Crystal	Case	Method	Remark	Result
low-density a-InGaZnO4 model with ρ = 4.75 g·cm⁻³	O atom (of a hydroxyl; neighbours Ga at 1.97 Å (which has 4 O), In at 2.14 Å (5 O), Zn at 2.47 Å (4 O); H at 0.981 Å; 0.98 Å from the defect) at interstitial H (charge +1; as a hydroxyl; nearest metals Ga at 2.4 Å, In at 2.7 Å, Zn at 2.9 Å, In at 2.9 Å and Zn at 3.2 Å), 1 eV broadening applied, energy calibrant: measured ZnO peak	r2SCAN with half a core hole	such values missed their lab check; a learned potential made the glass	onset of the O K-edge absorption (where the cross-section reaches 0.25 Mb) 534.04 eV; centroid of the O K-edge absorption (over 528 to 548 eV) 539.95 eV; peak energy of the O K-edge absorption (the only peak) 538.4 eV
Ru in place of one Al atom 4.2 Å below the Al/Ru-terminated RuAl(110) surface	-	RPBE on rescaled rev-vdW-DF2 geometries	the same calculation in rev-vdW-DF2 missed its lab check on pure metals; magnetic, but relaxed without spin	substitution energy (Ru taken from solid Ru, Al returned to solid Al) 2.11 eV
hydroxylated α-cristobalite SiO2(101) (single silanols, 4.9 OH/nm²)	band of the Si-O stretch of O bonded to Hf and Si (mixed with the Hf-O stretch of O bonded to Hf and Si; one mode per cell) at the reacting site after the step O-HfCl3* + H2S → O-HfCl2(SH)* + HCl (earlier: HfCl4 binds at O-H and loses Cl as HCl), 1.6 nm² surface cell	r2SCAN+rVV10	not checked against measurements; the product may have lower forms	infrared intensity (per cell, field normal to the surface) 300 km/mol
clean m-HfO2(001)	surface O atom (bonded to 2 Hf, and to Ga of the adsorbate; 0.3 Å below the adsorbate-free surface's top heavy atom) beside intact adsorbed GaMe3, at a coverage of 0.95/nm²	r2SCAN on r2SCAN+rVV10 geometries	the surface is metastable, as it has a lower form	Bader charge of O (ground state) -1.32 e; Bader charge of O (with the core hole, counting its charge) -0.80 e
amorphous In-Ga-Zn oxide (In:Ga:Zn = 4:2:3)	metal with a share of the trapped electrons at an O vacancy (charge 0)	r2SCAN ΔSCF	not checked against measurements; a learned potential made the glass; some sites may ionize in a larger cell	core-level Ga 2p binding-energy shift (relative to its element's mean in the defect-free film, mean over 11 sites where that is Ga) -0.35 eV; core-level Ga 2p binding-energy shift (relative to its element's mean in the defect-free film, lowest of 11 sites where that is Ga) -0.73 eV; core-level Ga 2p binding-energy shift (relative to its element's mean in the defect-free film, highest of 11 sites where that is Ga) -0.05 eV; scatter (1σ) of the core-level Ga 2p binding-energy shift (over 11 sites where that is Ga) 0.22 eV
reaction C2* → 2 C* on Al/Co-terminated CoAl(110) precovered with 3.3 I per nm²	supercell area of 0.91 nm²	harmonic transition-state theory on RPBE//rev-vdW-DF2	the barrier may be too high, as the path starts above the reactants' lowest state; the saddle has no imaginary mode on a rigid slab; the surface itself rearranges	log10 of the forward rate constant in s⁻¹ (200 °C) -11.0; log10 of the forward rate constant in s⁻¹ (300 °C) -6.9; log10 of the forward rate constant in s⁻¹ (400 °C) -3.9; log10 of the backward rate constant in s⁻¹ (300 °C, per site at unit coverages) -5.6
dissociation of adsorbed Zr(C2H5)F3 into adsorbed ZrF3 and C2H5 on the Al-terminated (110) surface of D0₂₃ ZrAl3	-	RPBE//rev-vdW-DF2	-	activation barrier from the adsorbed reactant 0.74 eV
bare Ag(111)	ordered monolayer of the carboxylic acid C7H5F9O2 (R-COOH → RCOO* + ½ H2, R = 1H,1H,2H,2H-perfluorohexyl), 2.32 molecules per nm², 1 per cell	r2SCAN+rVV10 on rev-vdW-DF2 geometries	this kind of calculation missed its lab check; such changes were mostly too negative	change in work function on coating -0.42 eV
a single Ta adatom on Fe(100)	-	RPBE	the same calculation in r2SCAN+rVV10 missed its lab check on metal adatoms	adsorption energy from the free atom (negative if bound) -6.318 eV
bilayer of BiTeI (Te-Bi-I from the bottom) in AbC AbC stacking	registry given bottom first, anions in caps	optB86b-vdW	not checked against measurements	electrostatic potential step (vacuum above minus below) -798.8 mV; interlayer shear mode of rigid layers 12.6 cm-1; interlayer breathing mode of rigid layers 21.0 cm-1
H-covered diamond(111)	reaction NH2(g) + H* → NH3(g) (abstraction by a radical) at a surface C atom, 0.88 nm² cell	transition-state theory on RPBE//r2SCAN+rVV10	r2SCAN+rVV10 missed its lab check on barriers	log10 of the rate of crossing the barrier in s⁻¹ (from the gas at 1 Torr, per free site, 700 °C) 2.9; log10 of the rate of crossing the barrier in s⁻¹ (from the gas at 1 Torr, per free site, 900 °C) 3.2; log10 of the rate of crossing the barrier in s⁻¹ (from the gas at 1 Torr, per free site, 1100 °C) 3.4
amorphous In-Zn oxide (In:Zn = 1:2)	O atom (bonded to 2 In and 2 Zn; 3.60 Å from the defect) at interstitial H (charge +1; as a hydroxyl; nearest metals Zn at 2.3 Å, Zn at 2.4 Å, In at 2.5 Å, Zn at 2.5 Å and Zn at 2.6 Å)	LAK on r2SCAN geometries	such values missed their lab check; a learned potential made the glass	quadrupole coupling C_Q of ¹⁷O 2.30 MHz